Calculated properties

* bare tetragonal SrTiO3(001), SrO-ended, ordered monolayer of the thiol C10H5F17S (R-SH → RS* + H*, R = 1H,1H,2H,2H-perfluorodecyl, H* on a surface anion), 1.65 × 10¹⁴ molecules/cm², 1 per cell: rev-vdW-DF2 (remark: not checked against measurements) per-molecule reaction energy ΔE$_r$ (from the uncoated surface and gaseous reactant, ΔE$_r$ < 0 favorable) -2.27 eV, areal reaction energy ΔE/A (uncoated surface and gas as reference, ΔE < 0 favorable) -3.8 eV/nm²
* p(2×2)-O/Ir(111) (0.25 ML, fcc hollow), I atom (bonded to Ti, and to Ir of the surface) of intact adsorbed TiI4, adsorbate coverage of 0.98 per nm²: RPBE ΔSCF on r2SCAN+rVV10 geometries (remark: its lab check passed, but had no case like this; at best metastable, as a reacted form is lower; a bond of the surface opens) I 3d5/2 core-level binding energy relative to E$_F$ (calibrated against one experimental peak) 618.90 eV
* β-gallia, point defect C$_{\mathrm{i}}$, [defect] = 1×10²⁰ cm⁻³, q = +4, ignoring scattering from mobile carriers: HSE06 (partly with r2SCAN force constants) + T-matrix and Boltzmann transport (remark: the same calculation in r2SCAN missed its lab check on dopants that give free carriers; the defect's scattering is probably a little low; the longest shear waves are probably too slow; rough, as a distortion around the defect is nearly unstable) avg. phonon-defect relaxation rate 1/τ$_{def}$ (f = 1 THz) 290 ns⁻¹
* gaseous SiFClBrI, name: bromochlorofluoroiodosilane: binary-encounter-Bethe (BEB) theory on G0W0 levels//ωB97X-D3(BJ) (remark: not checked against measurements) E(σ$_{max}$) for electron-impact ionization 66 eV
* NaCl-type AlN with 8.33% Mg and 4.17% V substitution on the cation sublattice, 0 GPa, Al$_{42}$Mg$_4$V$_2$N$_{48}$ quasirandom supercell, single configuration: r2SCAN+rVV10 (remark: not checked against measurements) unit-cell edge length a 4.063 angstrom
* monoclinic hafnium dioxide, point defect Os$_{\mathrm{Hf}}$, charge +1, spin 3/2, about C1 symmetry, nucleus: O with 1 Os at 1.89 Å and 2 Hf at 2.11 to 2.20 Å, 1.89 Å from the atom with the most spin: HSE06 ¹⁷O Fermi contact term -5.30 MHz, axial component of the ¹⁷O hyperfine tensor, (A∥ − A$_{iso}$)/2 5.63 MHz, ¹⁷O quadrupole coupling constant -4.46 MHz, η$_Q$ 0.29, integrated spin magnetization in the atom's Voronoi volume 0.190 electrons, s contribution to the site's PAW-sphere spin magnetisation 0.003 electrons
* orthorhombic-phase (100) Hf$_{0.5}$Zr$_{0.5}$O$_2$ on top of a-SiO$_2$, Hf atom (bonded to 5 O at 1.94 to 2.16 Å; 2.3 Å from the defect's centre; 1.1 Å into the orthorhombic Hf0.5Zr0.5O2 from the interface) at an O vacancy (charge 0; 0.6 Å into the amorphous SiO2 from the interface) in a stack: r2SCAN ΔSCF on HSE06 geometries (remark: atoms' shifts narrowly missed their lab check; one small model of the interface; the alloy is an ordered stand-in; includes a wider rearrangement of the stack; the frozen core made Hf's shifts 21% too large in test molecules) XPS binding-energy shift of Hf 4f from the same atom's defect-free value -0.48 eV
* gas-phase ligand exchange Cu(hfac)(cod) + BH3 → CuH(cod) + BH2OC(CF3)(CHC(CF3)(O)), cod: 1,5-cyclooctadiene, hfac: hexafluoroacetylacetonate: transition-state theory with Eckart tunneling on PW6B95-D3(BJ)//ωB97X-D3(BJ) (remark: not checked against measurements) log₁₀ of the second-order rate constant (cm³ molecule⁻¹ s⁻¹) in the infinite-pressure limit at 100 °C -24.1, log₁₀ of the second-order rate constant (cm³ molecule⁻¹ s⁻¹) in the infinite-pressure limit at 200 °C -21.8, log₁₀ of the second-order rate constant (cm³ molecule⁻¹ s⁻¹) in the infinite-pressure limit at 300 °C -20.3, log₁₀ of the second-order rate constant (cm³ molecule⁻¹ s⁻¹) in the infinite-pressure limit at 400 °C -19.3
* wurtzite GaN in P63mc, Ni on Ga's site, charge -1, 2 unpaired electrons: r2SCAN off-center displacement of Ni 0.06 angstrom
* elementary step SiHCl$_3$* → SiHCl$_2$* + Cl* on the Si termination of Mo$_3$Si(110) at 14.8 nm⁻² F precoverage, supercell area of 1.35 nm²: RPBE//rev-vdW-DF2 (remark: the layer has a lower arrangement that the search missed; the barrier may be too high, as the path starts above the reactants' lowest state; the surface itself rearranges; counts from the reactant's rearranged layer; the top may be too high, as its layer is in a higher form than the reactant's; may include a further rebuilding of the surface; a lower path may have been missed) saddle-point energy with respect to the gaseous reactant 5.16 eV
* Cu diffusion in bulk Rh: RPBE (remark: the same calculation in r2SCAN missed its lab check) activation energy of diffusion, E$_a$, with any defect formation energy included 3.21 eV
* Cu substituting for Ti at the Σ5 (310)[001] symmetric tilt grain boundary in rock-salt TiN, one solute atom per 0.57 nm²: PBEsol (remark: not checked against measurements) ΔE$_{seg}$ for the lowest-energy segregation site, bulk TiN substitutional reference (negative = attractive) -0.91 eV
* MoH2(cyclo[CCHCHCHCH])Cp adsorbed on Mo/Si-terminated tetragonal MoSi2(110): rev-vdW-DF2 (remark: an adsorbate's ring lies on the surface, and has nearly left its metal) closest Mo(ads)–Si(surf) contact 2.48 angstrom, minimum Mo(ads)-Mo(surf) bond distance 3.10 angstrom, closest C(ads)–Si(surf) contact 2.37 angstrom, closest C(ads)–Mo(surf) contact 2.33 angstrom, closest H(ads)–Mo(surf) contact 1.92 angstrom, maximum Mo-C bond length within the adsorbate 2.35 angstrom
* amorphous In-Ga-Zn-O (In:Ga:Zn = 2:3:1), O atom (bonded to 2 In and 1 Ga; 3.66 Å from the defect) at an O vacancy (charge 0; the missing O was bonded to 2 In and 2 Ga; nearest metals In at 1.9 Å, Ga at 1.9 Å, Ga at 2.4 Å, In at 2.4 Å and In at 3.6 Å): LAK on r2SCAN geometries (remark: such values missed their lab check; a learned potential made the glass) ¹⁷O quadrupole coupling C_Q (eQV_zz/h) 5.96 MHz
* Ti$_2$CN in #141, interstitial B diffusion: r2SCAN (remark: not checked against measurements) migration energy E$_m$ within the (001) plane excluding ZPE 1.11 eV, (001) in-plane migration barrier with zero-point correction 1.09 eV
* amorphous SiO$_2$ slab bearing 4.1 OH per square nanometer of surface, band of the Mo-Cl stretch of Cl bonded to Mo (one mode per cell) at the reacting site before the step O-H* + (O)2MoCl3* → (O)3MoCl2* + HCl (earlier: MoCl5 binds at O-H and loses Cl as HCl, then the grafted group loses Cl as HCl to another O-H), 1.5 nm² surface cell: r2SCAN+rVV10 (remark: one small patch, and a learned potential made the glass; noisy force constants) axial component of the bond's Cartesian interatomic force constant 15.7 eV/Å²
* amorphous In-Ga-Zn-O (In:Ga:Zn = 4:1:1), In atom (bonded to 6 O; 3.11 Å from the defect) at interstitial H (charge -1; as H on metal; nearest metals In at 1.8 Å, In at 2.1 Å, Zn at 3.0 Å, In at 3.1 Å and In at 3.4 Å): r2SCAN (remark: such values missed their lab check, which had only other elements; a learned potential made the glass; usually not the lowest form at this charge) C_Q(¹¹⁵In) 196 MHz, asymmetry parameter η of the electric field gradient tensor 0.85
* outward diffusion of F at the N-terminated ε-TaN(10$\bar{1}$1) surface, 4 F adatoms per cell (4.8 per nm²), the least tightly bound one going from its lowest-energy absorbed state 2.15–4.3 Å deep to the lowest-energy one up to 2.15 Å deep, the rest staying on the surface: RPBE on rescaled rev-vdW-DF2 geometries (remark: not checked against measurements; the saddle leads to a state with a displaced host atom) overall barrier height excluding zero-point energy 0.94 eV
* amorphous indium-zinc oxide (1:2 In:Zn), Zn atom (neighbours O at 1.96, 2.00, 2.03 and 2.04 Å; nearest metal Zn at 2.60 Å; 2.56 Å from the defect) at interstitial H (charge +1; as a hydroxyl; nearest metals Zn at 2.5 Å, Zn at 2.6 Å, Zn at 2.6 Å, Zn at 2.7 Å and Zn at 2.9 Å): LAK ΔSCF on r2SCAN geometries (remark: not checked against measurements; a learned potential made the glass; without the cell's charged background, about 0.2 eV higher per unit of positive charge) Zn 2p core-level binding energy shift relative to the Zn average in the defect-free film 0.35 eV
* single Cu adatom at a type-A step edge (square microfacet) of Os(0001): transition-state theory on r2SCAN+rVV10 (remark: this method missed its lab check on barriers) terrace hopping rate per path at 25 °C 3.9e+09 s⁻¹, terrace hopping rate per path at 100 °C 1.4e+10 s⁻¹, terrace hopping rate per path at 250 °C 6.1e+10 s⁻¹
* InGaZnO$_4$ (indium gallium zinc oxide) in #10, (Al$_{\mathrm{Ga}}$–F$_{\mathrm{i}}$) defect complex, ordered cations, spin moment of 2 μB in the +1 charge state and 1 μB in the 0 charge state: HISS (remark: the same atoms are lower as another defect; from an extrapolated curve; such barriers missed their lab check, and real ones can be far lower) E$_b$,n (classical, CC diagram, q = +1 before capture) 0.51 eV, Marcus barrier for electron capture in charge state +1 0.55 eV, classical hole capture barrier at charge 0 from the configuration coordinate diagram 0.03 eV, Marcus hole-capture barrier, q = 0 0.04 eV
* amorphous Si3N4 with 4.3 NH2 and 4.3 NH per nm², reaction N-H* + InMe3 → N-InMe2* + CH4 (first ligand exchange), cell area 1.16 nm²: HSE06-D3(BJ)//r2SCAN+rVV10 (remark: not checked against measurements; its edge-sharing tetrahedra may be unusually reactive; one patch of a glass that a learned potential made) ΔE from infinitely separated reactants to infinitely separated products -1.58 eV, relative energy of the adsorbed product state before desorption (separated reactants = 0) -1.80 eV, desorption energy of the gaseous byproduct 0.23 eV
* antipolar HfO$_2$ (Pbca) with La at 6.25% of cation sites and 1.56% of O sites left vacant for charge compensation, dopants filling neighbouring cation planes sequentially, planes normal to b of the polar phase, relaxed lattice, Hf$_{30}$La$_2$O$_{63}$ simulation cell: PBEsol (remark: not checked against measurements) energy referenced to the polar Pca21 structure -14.4 meV per formula unit
* an O vacancy with added H near the interface of Si4O5N2 on Si(001), 1.5 Å into the amorphous Si4O5N2 from interface 1: HSE06 (remark: one site in one model; the passivant doesn't stay bonded at the defect) net spin polarization N↑ − N↓ in charge state +1 0.00 μ_B, shortest bond distance from the H atom, to a neighbouring N, charge state +1 1.033 angstrom, IAO charge of the H atom, charge state +1 0.33 e
* zircon-type hafnium orthosilicate, (B$_{\mathrm{Si}}$–La$_{\mathrm{Hf}}$) defect complex, charge 0, Cs symmetry, local vibrational mode: the highest of 3: HSE06 at r2SCAN's lattice (remark: its lab check passed, but had no case like this) vibrational frequency in the harmonic approximation 1242 cm⁻¹
* HfF4(100), ligand transfer F* + In(CH3)3 → CH3* + InF(CH3)2, which hands CH3 to a top Hf atom (originally bonded to 6 F), 1.52 nm² cell: rev-vdW-DF2//r2SCAN+rVV10 (remark: r2SCAN+rVV10 missed its lab check on barriers; a more strongly bound state lies off this path) effective barrier including desorption, defined as the largest rise from any state to a later state 1.76 eV
* 4H-carborundum, (Si$_{\mathrm{C}}$–H$_{\mathrm{i}}$) defect complex, C_h site, net magnetic moment 0 μB at q = +1 and 1 μB at q = 0, not the lowest-energy form but a metastable one at q = +1: HSE06 + one-dimensional multiphonon theory (remark: one charge is never the lowest (negative U); one vibration describes it poorly; such values missed their lab check badly, and real capture can be far faster) direct multiphonon-emission cross section for valence-band hole capture at 300 K, q = 0 9.9e-19 cm², direct multiphonon-emission cross section for valence-band hole capture at 150 K, q = 0 1.2e-18 cm², direct multiphonon-emission cross section for valence-band hole capture at 450 K, q = 0 1.2e-18 cm², direct multiphonon hole capture coefficient at 300 K for the defect in charge state 0 9.1e-12 cm³/s, thermal activation energy of σ$_p$ near 300 K, hole capture by the defect in charge state 0 0.00 eV
* interfacial diffusion of Ga at the Cu(111)/β-Si$_3$N$_4$(0001) coincidence interface, domain-matched at 9:1 surface unit cells, 0° twist, Si$_3$N$_4$ carrying strains of -0.3% and -0.3%: RPBE (remark: the same calculation in r2SCAN missed its lab check; an idealized interface) activation energy for diffusion along [$\bar{1}$01] (including any defect formation energy) 1.49 eV, activation energy for diffusion along [1$\bar{2}$1] (including any defect formation energy) 1.49 eV, change in diffusion activation energy from bulk to boundary (direction of lowest activation energy) -0.13 eV, activation energy of the triple product sδD_gb minus that of bulk diffusion (easiest direction) -0.28 eV
* gaseous SiCl3I, name: trichloroiodosilane: binary-encounter-Bethe (BEB) theory on G0W0 levels//ωB97X-D3(BJ) (remark: this method missed its lab check) peak electron-impact total ionization cross section (TICS) 17.8 Å²
* CoCl$_2$/Al(N(CH$_3$)$_2$)3/H$_2$ thermal ALD process for CoAl on Al/Co-terminated CoAl(110), doses: 10 Pa for 2 s then 100 Pa for 10 s then 100 Pa for 10 s, with 5 s purges: a mean-field microkinetic model on r2SCAN+rVV10//rev-vdW-DF2 (worse than guessing on published processes) (remark: this model missed its lab check; growth may be false or begin too cold, as the functionals may put it too far downhill; growth from the precursor alone may be false; the slab's lower magnetic state isn't used; unlimited, CVD-like growth from an endless supply of gas; the amount may depend on the film's assumed reach) net Al loading per cycle at T = 300 °C 38 atoms/nm², net Co loading per cycle at T = 300 °C 38 atoms/nm², net Al loading per cycle at T = 400 °C 32 atoms/nm², net Co loading per cycle at T = 400 °C 32 atoms/nm²
* H interstitial at the SiO$_2$/Si$_{0.5}$Ge$_{0.5}$(001) interface (Si$_{0.5}$Ge$_{0.5}$ strained to Si), z = 5.4 Å into a-SiO$_2$ (z = 0 at interface 1), nearest bonded atoms 1 O at q = +1 and 1 Si at q = -1: HSE06 (remark: one site in one model; one charge is only metastable; its depth differs with its charge; this method missed its lab check; includes rebonding) mass-weighted displacement ΔQ between charge states +1 and 0 5.9 amu^½ Å
* the gas-phase oxidative addition Rh(CH2CHCH2)(CO)2 + SiH4 → RhH(CH2CHCH2)(SiH3)(CO)2: ωB97X-D3(BJ) Si–H distance in the product (broken bond) 2.33 angstrom, Mayer bond order (MBO) of the cleaved Si–H bond in the product 0.12, length of the newly formed Rh–Si bond in the product 2.34 angstrom, MBO(Rh–Si) for the new bond in the product 0.83, length of the newly formed Rh–H bond in the product 1.58 angstrom, MBO(Rh–H) for the new bond in the product 0.77